DFT results

We ran HSE06 on r²SCAN geometries on a Zn atom (bonded to 4 O; 3.93 Å from the defect) at an O vacancy (charge 0; the missing O was bonded to 2 Ga and 1 Zn; nearest metals Ga at 1.5 Å, Ga at 1.6 Å, Zn at 2.2 Å, Zn at 3.6 Å and Zn at 3.6 Å) in amorphous In-Ga-Zn-O (In:Ga:Zn = 1:4:1) (remark: such values missed their lab check; a learned potential made the glass; the sign means little, as η is near 1) and found that its ⁶⁷Zn quadrupole coupling C_Q (eQV_zz/h) is -15.4 MHz.
When Sc on Si's site next to interstitial C in 4H-SiC in P63mc (4H polytype, charge -2, spin 1/2, on the quasi-cubic site of Si, about Cs symmetry, nucleus: C with 4 Si at 1.85 to 1.90 Å, 2.89 Å from the atom with the most spin, mean of 2 alike) is calculated with r²SCAN on HSE06 geometries (remark: in a test radical the isotropic part was over 25% off the all-electron value), the A$_{iso}$(¹³C) is 10.9 MHz and the ¹³C anisotropic hyperfine parameter b (A∥ = a + 2b) is 1.23 MHz.
We ran HSE06 on r²SCAN geometries on an In atom (bonded to 5 O; 3.67 Å from the defect) at interstitial H (charge +1; as a hydroxyl; nearest metals Zn at 2.4 Å, In at 2.6 Å, Zn at 2.8 Å, Ga at 3.2 Å and Ga at 3.4 Å) in amorphous In-Ga-Zn-O (In:Ga:Zn = 3:2:1) (remark: such values missed their lab check, which had only other elements; a learned potential made the glass) and found that its C_Q(¹¹⁵In) is 163 MHz.
We ran r²SCAN with HSE06 band edges on an Er-on-Bi substitution in orthorhombic strontium bismuth tantalate in Cmc2$_{1}$ (atoms exchanged with reservoirs of the pure elements) (remark: the guest's 4f shell is frozen; not checked against measurements) and found that its midgap formation energy is -5.76 eV and its energetically most favorable charge state, Fermi level halfway between VBM and CBM is 0.00 e.
We ran PBEsol on HSE06 geometries on F on O's site next to W on Hf's site in HfZrO4 in Pc (polar orthorhombic phase, Hf and Zr in alternate (001) planes, charge +1, spin 1, on the O site with 2 Hf and 1 Zr at a mean 2.11 Å, about C1 symmetry, nucleus: Zr with 7 O at 2.03 to 2.29 Å, 3.38 Å from the atom with the most spin) (remark: hardly checked against measurements for such a metal; the isotropic part lacks core polarization) and found that its b(⁹¹Zr) (axial hf coupling, A∥ = a + 2b) is -0.37 MHz.
When the Langmuir–Hinshelwood step TaCl$_{5}$* + Si* → TaCl$_{4}$* + SiCl* on Si-precovered (11.8 Si per nm²), Si-terminated TaSi$_{2}$(10$\bar{1}$2) (lateral cell area: 1.53 nm²) is calculated with harmonic transition-state theory on r²SCAN+rVV10//rev-vdW-DF2 (remark: the same calculation in rev-vdW-DF2 missed its lab check on clean surfaces' barriers; a ligand has nearly left the adsorbed molecule; the surface itself rearranges; may be too fast, as any rise to the separated fragments isn't counted), the common logarithm of the rate constant of the forward reaction in s⁻¹ per site, at 200 °C and unit coverages is 4.0, the common logarithm of the rate constant of the forward reaction in s⁻¹ per site, at 300 °C and unit coverages is 5.5 and the common logarithm of the rate constant of the forward reaction in s⁻¹ per site, at 400 °C and unit coverages is 6.6.
We ran RPBE on a single W adatom on Ag(111) under 3% of biaxial tension (remark: not checked against measurements) and found that its ΔE$_{hop}$, easy direction is 0.018 eV.
We ran r²SCAN+rVV10 on OH/H$_{2}$O-terminated GaN(0001) (3:1, one ligand on every top Ga) after HF adsorption at 1.9 nm⁻² (A = 1.05 nm² per surface cell) (remark: a rebuilt layer, which a real surface needn't reach; the polar slab has an unscreened field; the starting surface has a lower form) and found that its number of back bonds broken in the simulation cell is 7.
When the recoil ejection of NH from the surface of AlN(10-10), with one OH on each top Al and one H on each top N (kick along the outward normal to the group NH as a whole, which has 3 N-Al bonds to the surface and whose N lies 2.25 Å below the highest atom, 0.93 nm² cell at 0 K, one trajectory after a recoil of 10.84 eV) is calculated with r²SCAN molecular dynamics, the upward displacement of the NH after 95.75 fs is 3.51 Å, the upward displacement of the NH after 124.25 fs is 4.02 Å and the upward displacement of the NH after 145.25 fs is 4.50 Å.
We ran r²SCAN+rVV10 on a single Y adatom on Ru(0001), with a full layer of H in fcc hollows (remark: this method missed its lab check on metal adatoms; one such structure, met by chance) and found that its atomic adsorption energy with respect to the isolated atom, once incorporated into or reconstructing the surface is -5.101 eV.
When the reactant-side complex (gas-phase oxidative addition, RuH$_{2}$(PF$_{3}$)$_{3}$ + CH$_{3}$CH$_{2}$I → RuH$_{2}$(C$_{2}$H$_{5}$)I(PF$_{3}$)$_{3}$) (spin singlet) is calculated with PW6B95-D3(BJ)//ωB97X-D3(BJ) (remark: not checked against measurements), the enthalpy at 298 K with respect to the infinitely separated reactants is -109.3 kJ/mol.
When Al(CH$_{3}$)$_{3}$_ad on the IrAl(110) facet terminated by both Al and Ir and already bearing CH$_{3}$ at a surface density of 7.8 nm⁻² (lateral cell area: 1.02 nm²) is calculated with optB88-vdW//rev-vdW-DF2 (remark: the same calculation in rev-vdW-DF2 missed its lab check on clean surfaces; an adsorbed state may be short-lived), the binding energy to the surface (negative if bound) is -0.64 eV.
We ran r²SCAN on an O atom (bonded to 1 In and 2 Ga; 2.80 Å from the defect) at an O vacancy with one H 2.6 Å away (charge -1; as H on metal; the missing O was bonded to 3 In; the metals nearest to the vacant site are In at 1.5 Å, In at 2.0 Å, In at 2.3 Å, Ga at 3.1 Å and Zn at 3.2 Å) in amorphous In-Ga-Zn oxide (In:Ga:Zn = 2:3:1) (remark: not checked against measurements; a learned potential made the glass; metals trap two of the electrons, and in HSE06 such forms are almost never as stable as charge +1; without the cell's charged background, about 0.2 eV higher per unit of positive charge; with the core hole its sign may differ) and found that its O 1s binding energy shift in the initial-state approximation, relative to the O mean in the pristine film is -0.08 eV and its initial-state chemical shift of the O 1s XPS binding energy from the same atom's defect-free value is 0.06 eV.
We ran HSE06 on r²SCAN geometries on Zn$_{2}$SnO$_{4}$ (P$_{4122}$):Ti_Zn 12.5%, 3.1×10²¹ cm⁻³ (uncharged dopants in a regular array, each next to 6 oxygen atoms, r2SCAN lattice as before doping, SOC ignored) (remark: not checked against measurements; the valence band edge is ill-defined) and found that its energy shift on doping of the lowest component of the split valence band maximum in the majority-spin channel is -0.143 eV, its spectral wt. (lowest VB-edge sublevel, maj. spin) is 48 %, its dopant-induced shift ΔE of the second-lowest sublevel of the majority-spin valence-band edge is 0.055 eV and its spectral weight of the second-lowest VBM-derived level (majority spin) is 24 %.
When a 4-atom Mg nanocluster on the (101) face of α-cristobalite SiO$_{2}$ carrying 2.4 Me3SiO groups/nm² and 2.4 OH groups/nm² (most stable configuration found, no reaction with the surface) is calculated with GGA-PBEsol (remark: the same calculation in r2SCAN+rVV10 missed its lab check; a cluster changed between flat and heaped in this method; the flat form isn't level), the energy per atom relative to the bulk metal is 1.23 eV and the cluster binding energy per atom with respect to atoms in vacuum (> 0 if bound) is 0.49 eV.
When F on O's site next to F on O's site in ZrSiO4 in I41/amd (charge +1, spin 1/2, about C2 symmetry) is calculated with PBEsol on HSE06 geometries (remark: this charge is never the stable one), the spin population summed over all F atoms is 0.07 electrons, the spin population summed over all O atoms is 0.16 electrons, the spin population summed over all Si atoms is 0.02 electrons and the spin population summed over all Zr atoms is 0.75 electrons.
When a bilayer of BiTeBr (Br-Bi-Te from the bottom) on BiTeBr (Te-Bi-Br from the bottom) in AbC CbA stacking (stacking written from the bottom layer up, anion sites capitalized) is calculated with r²SCAN+rVV10 (remark: not checked against measurements), the stacking energy with respect to AbC AcB is 76.88 meV per unit cell and the vertical separation between the closest atomic planes of neighboring layers is 3.774 Å.
When a Cu-on-Zn substitution in cubic zinc selenide (lowest-energy configuration for each charge state) is calculated with HSE (remark: not checked against measurements), the lowest principal value of the force dipole tensor at defect charge q = 0 (positive when it dilates the crystal) is -3.4 eV, the intermediate principal elastic dipole component, charge 0 (sign convention: positive = expansive) is -0.3 eV and the maximum eigenvalue of the elastic dipole tensor P$_{ij}$ for q = 0 (positive = expansive) is -0.3 eV.
We ran r²SCAN on an Al-on-Ti substitution in ordered PbZr$_{0.5}$Ti$_{0.5}$O$_{3}$ in R3m and found that its shortest Al–O bond length, q = +1 is 1.90 Å and its Δr(Al) from the lattice site, q = +1 is 0.13 Å.
We ran HSE06-D3(BJ)//r²SCAN+rVV10 on the reaction O-InCl2* + H2O → O-InCl(OH)* + HCl (co-reactant's ligand exchange; following O-H* + InCl3 → O-InCl2* + HCl; the grafted In is bonded to one O and one OH of the surface) on hydroxylated rutile SnO$_{2}$(110) (4.7 terminal OH nm⁻², 4.7 bridging OH nm⁻²) (lateral cell area of 1.29 nm²) (remark: r2SCAN+rVV10 missed its lab check on barriers; other bonds change too; sensitive to the slab's thickness) and found that its overall energy barrier including desorption (largest rise from any state to a later one) is 1.56 eV.
We ran HSE06 on r²SCAN geometries on GaN (P63mc) with Sb on 6.25% of the N sites (2.7×10²¹ cm⁻³) (periodic array of neutral dopants, at the undoped r2SCAN lattice, no spin-orbit coupling) (remark: not checked against measurements; the valence band edge is ill-defined) and found that its change in energy with doping of the lowest level arising from valence band edge splitting is -0.220 eV, its spectral weight in the lowest-energy level arising from valence band edge splitting is 65 %, its ΔE on doping of the 2nd-lowest split VBM level is 2.306 eV and its weight of the second-lowest split VBM level in the spectral function is 17 %.
When an AlI$_{3}$ adsorbate on Al-terminated Al$_{3}$Ta(110) bearing 17.9 Ta atoms nm⁻² (lateral cell area: 1.4 nm²) is calculated with rev-vdW-DF2 (remark: this method missed its lab check on clean surfaces; an adsorbed state may be short-lived; it may split as it lands), the binding energy to the surface (negative if bound) is -4.26 eV and the shift in adsorption energy vs. the clean surface (positive if weaker) is -1.59 eV.
When an N vacancy with added 2 H near the interface of Si3N4 on the polar faces of Al0.25Ga0.75N (1.4 Å into the Al0.25Ga0.75N from interface 1, the metal face, (0001), of Al0.25Ga0.75N against Si3N4) is calculated with TASK (remark: one site in one model; the passivant doesn't stay bonded at the defect; its depth differs with its charge; the same calculation in HSE06 missed its lab check), the trap energy E$_{T}$ − E$_{V}$ for the +3/+1 transition, with respect to the Al$_{0.25}$Ga$_{0.75}$N valence band is 1.62 eV.
When a free-standing 2.93 nm thick (100) film of HfN in Fm-3m (13 atomic layers, 300 K, current along [001]) is calculated with PBEsol + non-self-consistent spin-orbit coupling on rescaled r²SCAN geometries (remark: not checked against measurements), the conductance per unit width in the ballistic limit (Fermi energy shifted by -0.2 eV) is 33.3 G₀/nm, the conductance per unit width in the ballistic limit (Fermi energy shifted by -0.1 eV) is 34.4 G₀/nm, the conductance per unit width in the ballistic limit (Fermi energy shifted by +0.1 eV) is 35.3 G₀/nm and the conductance per unit width in the ballistic limit (Fermi energy shifted by +0.2 eV) is 36.0 G₀/nm.
We ran r²SCAN on Sn substituting for Al at the Σ3 (111)[1-10] symmetric tilt grain boundary in CsCl-type NiAl (1.76 solute atoms per nm²) and found that its min. Sn-Ni interatomic distance, d$_{min}$ is 2.65 Å, its min. Sn-Al interatomic distance, d$_{min}$ is 3.00 Å, its Bader partial charge on the Sn solute is 0.24 e and its change in grain boundary normal expansion with respect to the clean boundary is 0.09 Å.
We ran ωB97X-D3(BJ) on gas-phase abstraction from Al(C$_{2}$H$_{5}$)$_{3}$ by atomic oxygen to form Al(CH$_{3}$CH)(C$_{2}$H$_{5}$)$_{2}$ and OH and found that its Al Hirshfeld charge (first product) is 0.53 e, its new O–H bond length in the second product is 0.98 Å, its MBO(O–H) for the new bond in the second product is 0.99 and its O Hirshfeld charge (product 2) is -0.17 e.
When a single Co adatom at a B step (with a triangular microfacet) of Os(0001) is calculated with transition-state theory on RPBE with r²SCAN+rVV10's prefactor (remark: the same calculation in r2SCAN+rVV10 missed its lab check on barriers), the per-path rate constant for adatom hopping on the terrace at 25 °C is 2.1e+07 s⁻¹, the per-path rate constant for adatom hopping on the terrace at 100 °C is 2.3e+08 s⁻¹, the per-path rate constant for adatom hopping on the terrace at 250 °C is 3.5e+09 s⁻¹ and the per-path rate constant for adatom hopping on the terrace at 400 °C is 1.6e+10 s⁻¹.
We ran PBEsol (partly with r²SCAN force constants) + T-matrix and Boltzmann transport on a vanadium-on-In substitution in indium gallium zinc oxide (ZnInGaO$_{4}$) in R3m (ordered model, q = +2, n$_{def}$ = 1×10²⁰ cm⁻³, without phonon-carrier scattering) (remark: the same calculation in r2SCAN missed its lab check on dopants that give free carriers; the defect's scattering is probably a little low; the change in the bonds probably reaches beyond the atoms calculated; the real, disordered material conducts heat much less well) and found that its lattice thermal conductivity along the c axis at 300 K is 13.3 W/mK.
We ran r²SCAN with semicore states on an O atom (bonded to 2 Ga and 1 Zn at 1.83 to 1.92 Å) in amorphous In-Ga-Zn-O (In:Ga:Zn = 1:2:1) (no defects, quench #5) (remark: such values missed their lab check; a learned potential made the glass) and found that its ¹⁷O NMR quadrupolar coupling parameter C_Q is -4.21 MHz.
When a N interstitial in monoclinic zirconia (M$_{tot}$ = 0 μ_B at q = -1, M$_{tot}$ = 1 μ_B at q = -2) is calculated with DD-r²SCAN (remark: a lower electronic state was found; one charge is never the lowest (negative U); one vibration describes it poorly; the carrier changes its orbital on the way; from an extrapolated curve; such barriers missed their lab check, and real ones can be far lower), the classical electron-capture energy barrier from the crossing of the configuration-coordinate curves, initial charge -1 is 0.68 eV and the Marcus-theory energy barrier to electron capture, initial charge -1 is 0.33 eV.
We ran HSE06 on r²SCAN geometries on a metal with a share of the trapped electrons at interstitial H (charge -1; with two electrons trapped on metals) in amorphous In-Ga-Zn-O (In:Ga:Zn = 2:1:2) (remark: such values missed their lab check; a learned potential made the glass; most sites may ionize in a larger cell; most sites include a lasting rearrangement of the glass; most sites are probably less stable than at charge +1) and found that its absolute ⁶⁷Zn C_Q (mean of 13 sites where that metal is Zn) is 21.7 MHz, its minimum magnitude of the ⁶⁷Zn quadrupolar coupling constant C_Q over 13 sites where that atom is Zn is 12.2 MHz, its ⁶⁷Zn C_Q magnitude (max of 13 Zn sites) is 32.8 MHz and its SD (1σ) of abs(C_Q) for ⁶⁷Zn over 13 Zn sites is 6.1 MHz.
When a pair made of a Zr-on-Y substitution and a Si-on-Y substitution in cubic yttrium oxide (lowest-energy configuration for each charge state) is calculated with HSE (remark: the pair may not be bound; its two charges lie on unlike sites or axes; not checked against measurements), the (0/2+) charge transition level above the VBM is 4.36 eV, the pressure derivative of the (+2/0) level position above the valence-band maximum is 29 meV/GPa and the rate of change with pressure of E$_{C}$ − E$_{T}$ for the (+2/0) level is 0 meV/GPa.